Simulation summary

Q: What does r²SCAN on r²SCAN+rVV10 geometries give for a Cl atom (in Cl2OV; bonded to V; accepting an H bond from O; Cl-V 2.29 Å) of the adsorbed product of the step O-H* + VOCl3 → O-VOCl2* + HCl on α-Al2O3 (0001) (hydroxylated, bridging OH: 15.3 nm⁻²) (θ = 0.73 nm⁻²) (remark: the product may have lower forms)?
A: The Bader atomic charge q(Cl) in the electronic ground state is -0.58 e, the Bader atomic charge q(Cl) in the core-hole final state, hole charge counted is 0.07 e and the ΔN_Bader of the adsorbate (core-hole state minus ground state, overestimates charge transfer) is 0.26.

Task: estimate the rev-vdW-DF2 result for O out-diffusion at the Si-terminated hex-MoSi2(10-11) surface (most weakly bound atom of a 5.6 atoms/nm² O adlayer (4 per cell), the rest remaining adsorbed, from its most stable site at a depth of 2.15–4.3 Å to its most stable subsurface site within 2.15 Å of the surface) (remark: not checked against measurements; not the effective barrier, as the route passes a lower minimum that would trap the atom).
Answer: transition-state energy relative to the initial state, excluding zero-point energy 0.23 eV

Task: estimate the r²SCAN on HSE06 geometries result for an interstitial N atom next to Sn on the Hf site in baddeleyite-type HfO2 (charge 0, spin 1/2, about C1 symmetry, nucleus: Hf with 7 O at 2.10 to 2.26 Å and 1 N at 2.25 Å, 2.25 Å from the atom with the most spin) (remark: the isotropic part lacks core polarization).
Answer: A_iso(¹⁷⁷Hf) -11.8 MHz and axial part (A∥ − A_iso)/2 of the ¹⁷⁷Hf hyperfine tensor 1.78 MHz

Task: estimate the ωB97X-D3(BJ) result for gaseous IrHCp(OH).
Answer: electric dipole moment 3.15 D

Task: estimate the HSE result for an interstitial Ru atom in tetragonal perovskite BaTiO3 (remark: the perfect host is probably unstable at 0 K; a lower state may be missing; less sure for a partly filled d or f shell; the host's gap is unsure; this method missed its lab check).
Answer: E_CBM - E(+1/0) 0.31 eV

Task: estimate the HSE06 on r²SCAN geometries result for the selenium recoil atom in WSe2 (2H polytype, 3-fold W-coordinated, 150-atom supercell at 0 K, r2SCAN+rVV10 lattice constants, recoil ~3° off a bond axis, pointing away from that neighbour, 98° from the nearest bond direction, 133° from the c axis, impact parameter 2.3 Å to the Se atom 3.0 Å ahead, single trajectory at a 10.9 eV recoil) (remark: not checked against measurements).
Answer: total formation energy of the relaxed residual defects 6.88 eV

Task: estimate the BEEF-vdW on rescaled rev-vdW-DF2 geometries result for outward migration of phosphorus at the Ir(211) stepped surface (P areal density 1.4 nm⁻², from the energetically preferred site 2.15–4.3 Å below the surface to that in the top 2.15 Å) (remark: not checked against measurements; metastable, as a structure with a displaced host atom lies over 1 eV lower; the saddle leads to a state with a displaced host atom; not the effective barrier, as the route passes a lower minimum that would trap the atom).
Answer: transition-state energy relative to the initial state, excluding zero-point energy 0.13 eV

Task: estimate the HSE06 ΔSCF on r²SCAN geometries result for Sc on the Hf site next to F on the O site in HfZrO4 (Pc, no. 7) (polar orthorhombic phase, Hf and Zr in alternate (001) planes, charge 0, on the O site with 2 Hf at 2.04 to 2.13 Å and 1 Zr at 2.17 Å, atom: Hf with 6 O at 2.02 to 2.23 Å and 1 F at 2.25 Å, 2.3 Å from the defect) (remark: such values missed their lab check, which had only other elements; the frozen core may make Hf's shifts 10 to 20% too large).
Answer: Hf 4f core-level shift (CLS) referenced to the ideal bulk crystal 0.21 eV